Simulation summary

compound  symmetry  functional  remark  maximum zone-center phonon frequency (no LO-TO splitting) [cm-1]
tetragonal Rh₃Ag  P4/mmm  MACE-MPA-0 (machine-learned potential)  without LO-TO splitting  179
padmaite (PdBiSe)  -  PBEsol  without LO-TO splitting  181
rhombohedral AlGaN₂  R3̄m  PET-OMAD-S (machine-learned potential)  without LO-TO splitting  665
tetragonal TiNbCN  P4/mmm  PBEsol  without LO-TO splitting  614
Heusler ScPt₂Sn  -  PBEsol  without LO-TO splitting  211
trigonal CdBeSSe  P3m1  LDA  without LO-TO splitting  582
hexagonal RuCu  P6̄m2  PBEsol  without LO-TO splitting  263
tetragonal B₂NP  P4̄m2  PBEsol  without LO-TO splitting  910